Computed values

We ran r2SCAN+rVV10 on CsCdAuTe2 (Cmme) and found that its calculated band gap is 2.13 eV. When Cu2Hg2S3 (C2) is calculated with DFT-HSE06, the calculated band gap is 1.60 eV. When Ba2LuO3Br (P4/nmm) is calculated with an optimally tuned hybrid with spin-orbit coupling, the calculated band gap is 5.57 eV. We ran DFT-r2SCAN on LaPt2Si (Cmcm) and found that its calculated band gap is 0.00 eV.